First-principles data

a learned potential (on structures that it relaxed and DFT didn't) run on NaYCl4 [P2/m], ion: Na, by: vacancy, directions: 1 finished: migration barrier for Na by vacancies, by a learned potential = 0.40 eV
r²SCAN run on Mg-Co-Ga compound MgCoGa2 [C2/m] finished: density = 6.17 g/cm³, energy above competing phases = 168 meV/atom, cohesive energy = 3.05 eV/atom, states at Fermi level = 0.39 per eV per atom
GGA-PBE run on MgSO4 [I-4] finished: magnetic moment = 0.00 μB/atom
r2SCAN+rVV10 run on KHgP (potassium mercury phosphide) [P6_3/mmc] finished: density = 5.56 g/cm³, cohesive energy = 2.12 eV/atom, states at Fermi level = 0.017 per eV per atom
GGA-PBE run on La-Cu compound LaCu2 [P6/mmm] finished: magnetic moment = 0.00 μB/atom
r²SCAN run on LaB2 (lanthanum boride) [P6/mmm] finished: formation energy = -0.26 eV/atom
r²SCAN run on Rb4CoO2F3 [Cmmm] finished: largest atomic moment = 2.70 μB, magnetisation = 0.00 T, lead of parallel spins over the best other order = -3 meV per magnetic atom
r²SCAN run on TlCuPSe3 [P2_1/c] finished: density = 5.78 g/cm³, energy above competing phases = -14 meV/atom, cohesive energy = 3.14 eV/atom